{"formula": "4H-SiC(11-20)/SiO2 interface structure", "case": "C dangling bond (backed by three Si) (charge -1; 0.8 Å into the 4H-SiC from the interface; nearest its centre are C at 0.0 Å, Si at 1.8 Å and Si at 1.8 Å) in a stack", "xc": "PBEsol on HSE06 geometries", "remark": "atoms' shifts narrowly missed their lab check; one small model of the interface", "defect-induced initial-state C 1s binding-energy shift averaged over 4 atoms 3.1 Å from the defect center [eV]": -0.54, "initial-state O 1s XPS shift produced by the defect at a single atomic site 3.1 Å from its center [eV]": -0.63, "initial-state Si 2p XPS shift produced by the defect at a single atomic site 3.1 Å from its center [eV]": -0.50, "initial-state Si 2p XPS shift produced by the defect at a single atomic site 3.2 Å from its center [eV]": -0.57}